Simulation summary

With PBEsol, we obtain for Ta2Be17 [R-3m] (r2SCAN structure) a specific Sharvin conductance, (0001) plane of 0.506 ×10¹⁵ S/m², a specific Sharvin conductance, (10-10) plane of 0.471 ×10¹⁵ S/m², a specific Sharvin conductance, (11-20) plane of 0.467 ×10¹⁵ S/m² and a specific Sharvin conductance, (10-11) plane of 0.484 ×10¹⁵ S/m². Calculations on Ba3Pb5 intermetallic [Cmcm, #63] (r2SCAN structure, axes b < a < c) with LAK yield a specific Sharvin conductance, (001) plane of 0.205 ×10¹⁵ S/m², a specific Sharvin conductance, (100) plane of 0.171 ×10¹⁵ S/m², a specific Sharvin conductance, (010) plane of 0.202 ×10¹⁵ S/m², a specific Sharvin conductance, (110) plane of 0.197 ×10¹⁵ S/m², a specific Sharvin conductance, (101) plane of 0.184 ×10¹⁵ S/m² and a specific Sharvin conductance, (011) plane of 0.206 ×10¹⁵ S/m². With PBEsol, we obtain for BaGe3 [P63/mmc] (r2SCAN structure) a specific Sharvin conductance, (0001) plane of 0.680 ×10¹⁵ S/m², a specific Sharvin conductance, (10-10) plane of 0.191 ×10¹⁵ S/m², a specific Sharvin conductance, (11-20) plane of 0.197 ×10¹⁵ S/m² and a specific Sharvin conductance, (10-11) plane of 0.561 ×10¹⁵ S/m². Calculations on Mo6S8Sb [R-3, #148] (r2SCAN structure) with r²SCAN yield a specific Sharvin conductance, (0001) plane of 0.240 ×10¹⁵ S/m², a specific Sharvin conductance, (10-10) plane of 0.130 ×10¹⁵ S/m², a specific Sharvin conductance, (11-20) plane of 0.129 ×10¹⁵ S/m² and a specific Sharvin conductance, (10-11) plane of 0.174 ×10¹⁵ S/m². With HSE06, we obtain for LiZrSe2 (lithium zirconium selenide) [P-3m1, #164] (r2SCAN structure) (remark: the lattice has imaginary phonons at 295 K in one or more functionals) a specific Sharvin conductance, (0001) plane of 0.171 ×10¹⁵ S/m², a specific Sharvin conductance, (10-10) plane of 0.517 ×10¹⁵ S/m², a specific Sharvin conductance, (11-20) plane of 0.515 ×10¹⁵ S/m² and a specific Sharvin conductance, (10-11) plane of 0.464 ×10¹⁵ S/m². Calculations on Ti2CdC (titanium cadmium carbide) [P6_3/mmc, #194] (r2SCAN structure) with r2SCAN + spin-orbit coupling yield a specific Sharvin conductance, (0001) plane of 0.194 ×10¹⁵ S/m², a specific Sharvin conductance, (10-10) plane of 0.643 ×10¹⁵ S/m², a specific Sharvin conductance, (11-20) plane of 0.623 ×10¹⁵ S/m² and a specific Sharvin conductance, (10-11) plane of 0.633 ×10¹⁵ S/m². With PBEsol, we obtain for ZrPt [Cmcm] (r2SCAN structure, axes a < c < b) (remark: the lattice has imaginary phonons at 295 K in one or more functionals) a specific Sharvin conductance, (111) plane of 0.471 ×10¹⁵ S/m². Calculations on Al2NiSc intermetallic [Cmcm, #63] with TASK (remark: not checked against measurements) yield a specific Sharvin conductance, (001) plane of 0.342 ×10¹⁵ S/m², a specific Sharvin conductance, (100) plane of 0.554 ×10¹⁵ S/m², a specific Sharvin conductance, (010) plane of 0.398 ×10¹⁵ S/m², a specific Sharvin conductance, (110) plane of 0.557 ×10¹⁵ S/m², a specific Sharvin conductance, (101) plane of 0.506 ×10¹⁵ S/m² and a specific Sharvin conductance, (011) plane of 0.397 ×10¹⁵ S/m². With LAK, we obtain for LaAu intermetallic [Pnma, #62] (r2SCAN structure, axes b < c < a) a specific Sharvin conductance, (001) plane of 0.326 ×10¹⁵ S/m², a specific Sharvin conductance, (100) plane of 0.299 ×10¹⁵ S/m², a specific Sharvin conductance, (010) plane of 0.282 ×10¹⁵ S/m², a specific Sharvin conductance, (110) plane of 0.294 ×10¹⁵ S/m², a specific Sharvin conductance, (101) plane of 0.335 ×10¹⁵ S/m² and a specific Sharvin conductance, (011) plane of 0.300 ×10¹⁵ S/m². With r²SCAN, we obtain for V3B4 (vanadium boride) [Immm, #71] (r2SCAN structure, axes a < b < c) a specific Sharvin conductance, (001) plane of 0.723 ×10¹⁵ S/m², a specific Sharvin conductance, (100) plane of 0.893 ×10¹⁵ S/m², a specific Sharvin conductance, (010) plane of 0.788 ×10¹⁵ S/m², a specific Sharvin conductance, (110) plane of 0.802 ×10¹⁵ S/m², a specific Sharvin conductance, (101) plane of 0.887 ×10¹⁵ S/m² and a specific Sharvin conductance, (011) plane of 0.784 ×10¹⁵ S/m². Calculations on Na3Hg2 intermetallic [P4_2/mnm, #136] (r2SCAN structure) with r2SCAN + spin-orbit coupling yield a specific Sharvin conductance, (001) plane of 0.293 ×10¹⁵ S/m², a specific Sharvin conductance, (100) plane of 0.190 ×10¹⁵ S/m², a specific Sharvin conductance, (110) plane of 0.198 ×10¹⁵ S/m², a specific Sharvin conductance, (101) plane of 0.266 ×10¹⁵ S/m² and a specific Sharvin conductance, (111) plane of 0.252 ×10¹⁵ S/m². Calculations on hexagonal B2Mg with r2SCAN + spin-orbit coupling (remark: not checked against measurements) yield a specific Sharvin conductance, (0001) plane of 0.688 ×10¹⁵ S/m², a specific Sharvin conductance, (10-10) plane of 0.840 ×10¹⁵ S/m², a specific Sharvin conductance, (11-20) plane of 0.843 ×10¹⁵ S/m², a specific Sharvin conductance, (10-11) plane of 0.806 ×10¹⁵ S/m² and a ballistic conductance per area, mean over all planes of 0.810 ×10¹⁵ S/m². With HSE06, we obtain for Nb3Si2 [P4/mbm] (r2SCAN structure) a specific Sharvin conductance, (001) plane of 0.412 ×10¹⁵ S/m², a specific Sharvin conductance, (100) plane of 0.617 ×10¹⁵ S/m², a specific Sharvin conductance, (110) plane of 0.586 ×10¹⁵ S/m², a specific Sharvin conductance, (101) plane of 0.476 ×10¹⁵ S/m² and a specific Sharvin conductance, (111) plane of 0.502 ×10¹⁵ S/m². Calculations on La2BiN (lanthanum bismuth nitride) [P4/nmm, #129] (r2SCAN structure) with PBEsol (remark: without dispersion, so weakly bound layers or chains may lie too far apart; it has a gap, or nearly one, in some functional, so may be no metal) yield a specific Sharvin conductance, (001) plane of 0.0497 ×10¹⁵ S/m², a specific Sharvin conductance, (100) plane of 0.0470 ×10¹⁵ S/m², a specific Sharvin conductance, (110) plane of 0.0494 ×10¹⁵ S/m², a specific Sharvin conductance, (101) plane of 0.0518 ×10¹⁵ S/m² and a specific Sharvin conductance, (111) plane of 0.0523 ×10¹⁵ S/m². With LAK, we obtain for CaPtGa intermetallic [Pnma, #62] (r2SCAN structure, axes b < a < c) a specific Sharvin conductance, (111) plane of 0.571 ×10¹⁵ S/m². Calculations on C15 HfW2 [Fd-3m] (r2SCAN structure) with r²SCAN yield a specific Sharvin conductance, (001) plane of 0.457 ×10¹⁵ S/m², a specific Sharvin conductance, (110) plane of 0.467 ×10¹⁵ S/m² and a specific Sharvin conductance, (111) plane of 0.465 ×10¹⁵ S/m².